DFT results

formula & symmetry & method & result & experimental value \\
\hline
PdSrP & P6$_{3}$/mmc & GGA-PBEsol & phonon-limited electrical resistivity at 300 K in the lowest-resistivity direction 19.29 μΩ-cm; electrical resistivity anisotropy ratio (max/min) 23.42; ρ$_{ph}$(77 K) from Ziman's resistivity formula 4.86 μΩ-cm; temperature coefficient of resistivity (TCR) due to electron-phonon scattering at 300 K 0.36 % per K; electron mean free time in the Drude model at 300 K 7.5 fs; ħω_p (PBEsol) 4.80 eV & - \\
Mg2MnAsN & P4/mmm & r²SCAN & calculated energy band gap 0.33 eV & - \\
SnNi$_{3}$SbS$_{2}$ & R-3m & r²SCAN & magnetic moment 0.00 μB per atom & - \\
tetragonal YC$_{2}$ & I4/mmm & r²SCAN & mass per unit volume 4.49 g/cm3; ΔE vs. competing phases 56 meV/atom; cohesive energy (E$_{coh}$) 6.81 eV/atom; density of states at the Fermi energy 0.25 per eV per atom & density = 4.53 g/cm³ (tetragonal), cohesive energy = 6.81 eV per atom (tetragonal, atomization energy from thermochemical data at 298 K) \\
CrOBr & Pmmn & r2SCAN+rVV10 & calculated energy band gap 1.27 eV & - \\
NiK$_{2}$As$_{2}$ & Cmcm & HSE & calculated smallest direct gap 1.41 eV & - \\
Si$_{4}$CH$_{3}$Cl & P3 & a calculation of effective masses (r2SCAN on HSE06+D3's structure, without spin-orbit coupling) & average hole effective mass 0.67 m_e; conduction-band density of states effective mass 3.30 m_e; electron effective mass in the lightest direction 0.23 m_e; energy separation to the next conduction band at the CBM 0.86 eV; hole density-of-states effective mass 1.74 m_e; lowest hole effective mass in any crystal direction 0.45 m_e & - \\
RaPb2F6 & I4/mmm & r2SCAN+rVV10 & lowest optical phonon frequency 43 1/cm; maximum phonon frequency ω$_{max}$ 341 1/cm & - \\